Calculated properties

hydrolytic cleavage of the germanium–oxygen bond of the GeO$_{2}$ model compound Ge(OH)$_{3}$-OGe(OH)$_{3}$ by H$_{3}$O⁺ in aqueous acid, 2 additional explicit water molecules, 1 M etchant, associative pathway, not the lowest path found by r2SCAN-D4/SMD//B3LYP-D4 (remark: this method missed its lab check; probably too high, as the hydronium must stay beside the bond) → ΔG‡(25 °C, largest rise from reactants or any earlier minimum) 49.8 kJ mol⁻¹
As vacancy near the interface of In$_{0.5}$Al$_{0.5}$As strained in-plane to the In$_{0.5}$Ga$_{0.5}$As(001) lattice, In$_{0.5}$Al$_{0.5}$As side of interface 1, d = 2.2 Å, NN = 2 Al + 2 In by HSE06 (remark: one site in one model; one charge is only metastable; this method missed its lab check) → defect transition level (+1/-1) above E$_{V}$ of In$_{0.5}$Al$_{0.5}$As 0.97 eV, CTL (+1/-1) depth below the In$_{0.5}$Al$_{0.5}$As CBM 0.37 eV, defect transition level (0/-1) above E$_{V}$ of In$_{0.5}$Ga$_{0.5}$As 0.66 eV, CTL (0/-1) depth below the In$_{0.5}$Ga$_{0.5}$As CBM -0.15 eV, defect transition level (0/-1) above E$_{V}$ of In$_{0.5}$Al$_{0.5}$As 0.88 eV, CTL (0/-1) depth below the In$_{0.5}$Al$_{0.5}$As CBM 0.45 eV
cubic rocksalt (B1) AlN with boron and gadolinium substituting 8.33% and 8.33% of the cations, respectively, zero stress, one Al$_{40}$B$_{4}$Gd$_{4}$N$_{48}$ special quasirandom structure (SQS) by r2SCAN (remark: the same calculation in HSE06 missed its lab check; 4f levels left out) → computed E$_{g}$ (counting any defect levels) 3.21 eV
Si(111) whose top-layer Si atoms each carry one Br, etch step F(g) → F (on the site's own Si), with none of the surface's bonds parted (the first reaction of F• near the Si-Si back bond of (*Si)3SiBr), 1.15 nm² surface cell by RPBE//r2SCAN+rVV10 (remark: r2SCAN+rVV10 missed its lab check on barriers; a barrierless path may exist; another bond may react more easily; its electronic state is in doubt; semilocal DFT tends to lower or remove radicals' barriers; the etchant has already bound at the start; the saddle covers only part of the step; the saddle may be that of another motion) → activation barrier in the reverse direction 0.30 eV
cubic BN, substitutional Cr on the B site (Cr$_\text{B}$), charge -1, spin 2, about Cs symmetry, nucleus: N with 3 B at 1.50 to 1.51 Å and 1 Cr at 1.84 Å, 1.84 Å from the atom with the most spin by HSE06 → ¹⁴N principal hyperfine coupling constant (smallest in magnitude) -2.62 MHz, ¹⁴N principal hyperfine coupling constant (middle by magnitude) -2.65 MHz, principal ¹⁴N hyperfine coupling constant of largest magnitude -3.86 MHz, core polarisation term of the ¹⁴N isotropic HFCC 0.39 MHz
elementary step HCOOH* → COOH* + H* on Ir(111) precovered with 1.9 cyclopentadienyl groups per nm², surface cell area 1.61 nm² by optB88-vdW//rev-vdW-DF2 (remark: not checked against measurements; the layer has a lower arrangement that the search missed) → reaction energy with each species adsorbed separately -0.82 eV
a-GaZnO (Ga:Zn = 1:1), Ga atom (bonded to 5 O at 1.85 to 2.18 Å), quenched structure 5, no defects by r2SCAN (remark: such values missed their lab check; a learned potential made the glass) → ⁷¹Ga NMR quadrupolar coupling parameter C_Q -17.2 MHz, η$_{Q}$ 0.46
vacuum-separated Hf$_{0.5}$Zr$_{0.5}$O$_{2}$ (011) slab containing 8 cation layers and constructed from the monoclinic structure (space group P21/c), interleaved Hf and Zr planes, top and bottom surfaces each with 3 HF adsorbed per 38 Å² cell by r2SCAN+rVV10 (remark: not checked against measurements) → surface excess stress parallel to the cell edge of length 5.11 Å (positive values indicate tension) -0.49 N/m, surface stress σ$_{s}$ perpendicular to the 5.11 Å cell vector (negative if compressive) 0.31 N/m, magnitude of the surface shear stress along the 5.11 Å cell edge 0.31 N/m
In-Ga-Zn oxide (amorphous, 1:3:2 metal atomic ratio), O atom (bonded to 1 In, 2 Ga and 1 Zn; 2.69 Å from the defect) at an O vacancy holding two H (charge +2; as one H on metal and a hydroxyl; the missing O was bonded to 1 Ga and 3 Zn; nearest metals Zn at 1.8 Å, Zn at 1.9 Å, Ga at 2.2 Å, Zn at 2.9 Å and Ga at 3.3 Å) by r2SCAN (remark: such values missed their lab check; a learned potential made the glass; the sign means little, as η is near 1) → ¹⁷O C_Q -2.54 MHz, η$_{Q}$ 0.99
zinc-blende ZnS (F-43m), Zr on Zn's site by DD-RSH-CAM → zero-phonon line (ZPL) for hole capture at q = +1 2.12 eV, E$_{rel}$ (h⁺ capture at q = +1) 0.40 eV, avg. phonon energy (h⁺ capture at q = +1) 39 meV, lower-bound Huang-Rhys factor for capture of a hole by the defect with charge +1 10.4, classical barrier ΔE$_{b}$ for non-radiative hole capture in the +1 charge state 1.81 eV, luminescence band maximum for radiative capture of a hole by the defect with charge +1 1.71 eV
In-Ga-Zn oxide (amorphous, 1:4:1 metal atomic ratio), Zn atom (bonded to 4 O; 3.61 Å from the defect) at interstitial H (charge +1; as a hydroxyl; nearest metals Ga at 2.3 Å, In at 2.8 Å, Ga at 3.0 Å, Zn at 3.1 Å and Ga at 3.2 Å) by HSE06 on r2SCAN geometries (remark: such values missed their lab check; a learned potential made the glass; includes a lasting rearrangement of the glass; the sign means little, as η is near 1) → ⁶⁷Zn quadrupolar coupling constant C_Q -15.1 MHz
bixbyite Sc$_{2}$O$_{3}$, interstitial Ta atom (Ta$_\text{i}$) by r2SCAN with HSE06 band edges (remark: a lower state may be missing; spin-orbit coupling matters here, and is left out; less sure for a partly filled d or f shell; an unsure finite-size correction; the host's gap may be too narrow) → transition level (+5/+4) above E$_{v}$ 2.54 eV, transition level (+5/+4) below E$_{c}$ 3.16 eV
interstitial hydrogen in amorphous InGaZnO$_{4}$ quenched at 270 K/ps by HSE06 (relaxed in HSE06) + transition-state theory with r2SCAN prefactors (remark: a learned potential made the glass; the activation energy is too high, to judge by measurements) → std. dev. over samples of the defect's diffusion activation energy, q = +1, 100–400 °C 0.24 eV
monoclinic ZrO2 (P21/c), Ge on Zr's site next to Si on Zr's site, charge -2, C1 symmetry, local vibrational mode: the highest of 3 by PBEsol at r2SCAN's lattice (remark: its lab check passed, but had no case like this; the structure may be metastable in r2SCAN) → harmonic vibrational frequency 894 cm⁻¹
thermal ALD of TiSi2 on Si-terminated C49-TiSi2(021) (axes a < c < b) from Ti(N(CH3)2)3Cp, then SiHCl3, then H2, doses: 10 Pa for 2 s then 100 Pa for 10 s then 100 Pa for 10 s, with 5 s purges by a mean-field microkinetic model on RPBE//rev-vdW-DF2 (worse than guessing on published processes) (remark: this model missed its lab check; the model has no sink for the precursor's carbon, so any that stays limits growth; some by-products' volatility is assumed; no growth of TiSi2; that may be false, as this functional puts deposition too far uphill) → net Si atom uptake per ALD cycle at 100 °C 0.00 atoms/nm², net Ti atom uptake per ALD cycle at 100 °C 0.00 atoms/nm², net Si atom uptake per ALD cycle at 200 °C 0.00 atoms/nm², net Ti atom uptake per ALD cycle at 200 °C 0.00 atoms/nm², net Si atom uptake per ALD cycle at 300 °C 0.00 atoms/nm², net Ti atom uptake per ALD cycle at 300 °C 0.00 atoms/nm²
reaction Rh(EtCp)(cod)* → Rh(cyclo[CH2CH2CHCHCH2CHCHCH])(EtCp)* + H* on Rh(111), cod: 1,5-cyclooctadiene by harmonic transition-state theory on RPBE//rev-vdW-DF2 (remark: an adsorbate's ring lies on the surface, and has nearly left its metal) → log10 of the backward rate constant in site⁻¹ s⁻¹ at 300 °C and unit coverages 3.9
Ru substituting for Al at the coincidence interface of Al3Sc(111) with N-terminated wurtzite AlN(000-1), one solute atom per 1.16 nm², matched at 4:13 surface cells, rotated by 13.9°, AlN strained by 3.2% and 3.2% by RPBE (remark: not checked against measurements; an idealized interface, with no sites tried inside the AlN; the solute relaxes over 1 Å off that site) → solute binding energy at the most stable site relative to a substitutional site in bulk Al$_{3}$Sc, negative if bound -0.58 eV
the first transition state in the aqueous cleavage of the In-O bond of In(OH)2(H2O)-OZn(OH)(H2O)2 (a cluster model of an oxide of In, Ga, Zn or Sn, such as IGZO or ITO) by H2O2 (keeping its O-O bond), 3 further explicit waters, etchant at 1 mol/L, a path on which the metal first binds the new group; at this point: In-O forms by B3LYP-D4/C-PCM → magnitude of the imaginary vibrational frequency 76 cm⁻¹, entering group–reaction centre–leaving group angle 80 °
S on Si's site with added H near the interface of Si3N4 on Si(001), 3.3 Å into the Si from interface 1 by TASK (remark: one site in one model; one charge is only metastable; the same calculation in HSE06 missed its lab check) → trap energy E$_{T}$ − E$_{V}$ for the +3/+2 transition, referenced to the Si valence band -0.05 eV, trap energy E$_{T}$ − E$_{V}$ for the +3/+1 transition, referenced to the Si valence band -0.51 eV, trap energy E$_{T}$ − E$_{V}$ for the +2/+1 transition, referenced to the Si valence band -0.98 eV
a-GaZnO (Ga:Zn = 1:2), O atom (bonded to 1 Ga and 2 Zn; 3.37 Å from the defect) at an O vacancy holding one H (charge +1; as H on metal; the missing O was bonded to 1 Ga and 3 Zn; nearest metals Ga at 1.9 Å, Zn at 2.0 Å, Zn at 2.5 Å, Zn at 2.6 Å and Zn at 3.5 Å) by r2SCAN (remark: such values missed their lab check; a learned potential made the glass) → ¹⁷O C_Q 5.69 MHz, η$_{Q}$ 0.30
bilayer of GaSe-type Ga2SSe (Se-Ga-Ga-S from the bottom) on SnS2 in AbC AbbA stacking, site letters run upward, cations lowercase and anions uppercase, layers constrained to equal in-plane lattice constants by optB86b-vdW (remark: not checked against measurements; sensitive to the choice of valence shells) → interlayer separation measured between the facing planes of atoms 3.073 angstrom
the aqueous cleavage of the Zr-O bond of Zr(OSiH3)2(OH)-OSiH3 (a cluster model of a silicate of Zr) by HCl, 3 further explicit waters, etchant at 1 mol/L, its parts already together, a path on which the metal first binds the new group by LC-ωPBE-D3(BJ)/SMD//B3LYP-D4 (remark: this method missed its lab check; includes the metal's uptake of water; the metal may hold too few waters; forms with a further bridge, which can be much lower, were left out) → Gibbs energy change ΔG for forming the prereaction complex from the separated reactants at 25 °C -67.6 kJ mol⁻¹, Gibbs free energy of the first transition state (Zr-Cl bond formation) relative to the separated reactants at 25 °C -26.5 kJ mol⁻¹, Gibbs free energy at 25 °C of intermediate Int1 (after the metal binds a new ligand other than water, before bond cleavage) referenced to the infinitely separated reactants -67.9 kJ mol⁻¹, ΔG‡ of TS2 (3 H transfers) measured from the separated reactants at 25 °C -21.6 kJ mol⁻¹, ΔG of the second intermediate vs. separated reactants (bond intact, new ligand other than H2O on the metal, 25 °C) -36.8 kJ mol⁻¹, TS3 free energy vs. free reactants (Zr-O bond rupture, 25 °C) -10.8 kJ mol⁻¹
a-GaZnO (Ga:Zn = 1:5), Zn atom (bonded to 4 O; 3.56 Å from the defect) at interstitial H (charge -1; as H on metal; nearest metals Zn at 1.7 Å, Zn at 1.8 Å, Zn at 2.8 Å, Zn at 3.3 Å and Zn at 3.4 Å) by r2SCAN (remark: not checked against measurements; a learned potential made the glass; usually not the lowest form at this charge; without the cell's charged background, about 0.2 eV higher per unit of positive charge; with the core hole its sign may differ) → initial-state Zn 1s binding energy relative to the average for zinc in the defect-free film -0.42 eV, Zn 1s binding energy shift in the initial-state approximation, relative to the same atom without the defect 0.00 eV
a-InZnO (In:Zn = 1:1), O atom (bonded to 1 In and 2 Zn; 3.40 Å from the defect) at an O vacancy with one H 4.2 Å away (charge +1; as H on metal; the missing O was bonded to 3 In and 1 Zn; the metals nearest to the vacant site are In at 2.0 Å, In at 2.3 Å, In at 2.5 Å, Zn at 2.6 Å and Zn at 2.6 Å) by HSE06 on r2SCAN geometries (remark: such values missed their lab check; a learned potential made the glass) → ¹⁷O C_Q 3.52 MHz
Zr–O bond cleavage in Zr(OH)$_{3}$-OZr(OH)$_{3}$ (a cluster model of ZrO$_{2}$) by HF$_{2}$⁻ in aqueous solution, no additional explicit waters, 1 M etchant, path with the incoming group binding the metal first by r2SCAN-D4/SMD//B3LYP-D4 (remark: this method missed its lab check; the change with temperature is unreliable; the metal has fewer neighbors than in many solids, so may react far more easily than its film; the metal may hold too few waters; with so few waters the barrier may be far off; ωB97M-V's barriers on metals are below measured ones; forms with a further bridge, which can be much lower, were left out) → per-bond log10 TST rate (rate in s⁻¹) for 1 M etchant at T = 80 °C 3.6
In-Ga-Zn oxide (amorphous, 5:1:3 metal atomic ratio), Zn atom (bonded to 4 O; 3.86 Å from the defect) at an O vacancy holding two H (charge 0; as two H on metals; the missing O was bonded to 2 In, 1 Ga and 1 Zn; nearest metals Zn at 2.1 Å, Ga at 2.1 Å, In at 2.2 Å, In at 2.3 Å and In at 3.4 Å) by r2SCAN (remark: not checked against measurements; a learned potential made the glass; with the core hole its sign may differ) → initial-state Zn 1s binding energy relative to the average for zinc in the defect-free film 0.14 eV, Zn 1s binding energy shift in the initial-state approximation, relative to the same atom without the defect 0.02 eV
a rearranged form of bare β-Si3N4(0001), after adsorbing 12.0 Cl per nm², 1.50 nm² cell by r2SCAN+rVV10 (remark: a rebuilt layer, which a real surface needn't reach; from a provisional projection) → Cl-Si ICOHP (avg.), added Cl attached to 1 Si -7.86 eV, mean ICOBI per Cl–Si bond, added Cl with 1 Si neighbors 0.91
Pt(111) (clean surface), Si atom (bonded to 3 C and Cl) of intact adsorbed SiMe3Cl, at a coverage of 0.94/nm² by RPBE ΔSCF on r2SCAN+rVV10 geometries (remark: its lab check passed, but had no case like this; at best metastable, as a reacted form is lower) → Si 2p3/2 core-level binding energy relative to E$_{F}$ (calibrated against one experimental peak) 100.68 eV
a-GaZnO (Ga:Zn = 2:1), O atom (neighbours Ga at 1.86 Å (which has 4 O), Ga at 1.87 Å (4 O), Ga at 1.88 Å (4 O); 3.59 Å from the defect) at an O vacancy holding one H (charge +1; as H on metal; the missing O was bonded to 2 Ga and 1 Zn; nearest metals Zn at 1.7 Å, Ga at 1.8 Å, Ga at 3.1 Å, Ga at 3.3 Å and Ga at 3.3 Å) by LAK ΔSCF on r2SCAN geometries (remark: not checked against measurements; a learned potential made the glass; without the cell's charged background, about 0.2 eV higher per unit of positive charge) → O 1s chemical shift in binding energy, referenced to the average of all O sites in the defect-free film 0.87 eV
In-Ga-Zn oxide (amorphous, 2:1:3 metal atomic ratio), O atom (bonded to 2 In and 2 Ga at 2.03 to 2.25 Å), quenched structure 4, no defects by r2SCAN (remark: such values missed their lab check; a learned potential made the glass) → ¹⁷O C_Q 3.35 MHz, η$_{Q}$ 0.32
single O vacancy in the near-interface region of an amorphous SiO$_{2}$/($\bar{2}$01)-oriented β-Ga$_{2}$O$_{3}$ structure, 6.1 Å into β-Ga$_{2}$O$_{3}$ from interface 2, site bonded to 4 Ga by HSE06 (remark: one site in one model) → net magnetic moment (spin only) in charge state 0 0.00 μB, d(Ga–Ga), shortest across the vacancy in the 0 charge state 2.81 angstrom
hexagonal La$_{2}$O$_{3}$, Si–vacancy defect pair (Si$_\text{La}$–V$_\text{La}$), charge -1, spin 1/2, about C1 symmetry, nucleus: La with 7 O at 2.35 to 2.99 Å, 4.15 Å from the atom with the most spin by HSE06 (remark: this charge is never the stable one; the isotropic part lacks core polarization) → smallest-magnitude principal value of the ¹³⁹La hyperfine tensor -0.94 MHz, middle eigenvalue of the ¹³⁹La hyperfine interaction tensor (ordered by absolute value) -1.30 MHz, principal ¹³⁹La hyperfine coupling of largest magnitude 6.88 MHz